Simulation summary

the Ni-Au compound Ni<sub>4</sub>Au in No. 12 was studied in PBEsol (remark: doubtful: it relaxed to a cell whose proportions differ from the given one's by over 8%), where its longitudinal wave velocity of the polycrystalline aggregate equals 5.071 km/s, its polycrystalline transverse sound velocity equals 2.507 km/s and its elastic Debye temperature θ<sub>D</sub> equals 365.7 K.

lutetium bismuth oxide (LuBiO<sub>4</sub>) in No. 13 was studied in HSE06 (remark: doubtful), where its enthalpy of formation equals -2.0 eV atom⁻¹.

Ag2HgCl2Br2 in C2 (+1.12% shear strain between [001] and [010]) was studied in GFN1-xTB (tight binding), where its strain energy equals 0.052 meV/atom and its shear component of the stress tensor equals 0.043 GPa.

Within evGW0@r2SCAN, ordered Hg<sub>0.4</sub>Mg<sub>0.6</sub>S in No. 160 is found to have a computed minimum direct band gap of 2.092 eV.

Within HSE06, Co3Ag3O4 in R-3m (remark: not the ground state) is found to have a maximum atom-resolved spin moment of 2.477 Bohr magnetons.

NaMgBN2 in I-4m2 was studied in TASK, where its computed electronic band gap equals 4.0 eV.

Within LDA, Cs<sub>2</sub>TeN<sub>2</sub> in No. 166 is found to have a minimum optical phonon frequency ω<sub>min</sub> at the Γ point (imaginary modes negative) of 56.74 1/cm.

Within WC, gold is found to have a density of states within about 0.2 eV of the Fermi energy of 0.287 states/eV per atom, a mean Fermi velocity ⟨v<sub>F</sub>⟩ of 13.25 10⁵ m/s, a Drude plasma energy ħω_p averaged over directions of 8.868 eV and a direction-averaged ρλ of 8.405 10⁻¹⁶ Ω m². As measured, Au (Fm-3m) has a plasma energy of 8.83 eV (optical constants).